Simulation summary

Crystal & Symmetry & System & Functional & (+/0) thermodynamic transition level above the valence band edge [eV] & (+/0) thermodynamic transition level below the conduction band edge [eV] & (0/-) thermodynamic transition level above the valence band edge [eV] & (0/-) thermodynamic transition level below the conduction band edge [eV] & (-/2-) thermodynamic transition level above the valence band edge [eV] & (-/2-) thermodynamic transition level below the conduction band edge [eV] \\
\hline
beta-Si3N4 & P63/m & N on Si's site & r²SCAN with HSE06 band edges & 1.10 & 4.67 & 2.51 & 3.26 & 2.83 & 2.94 \\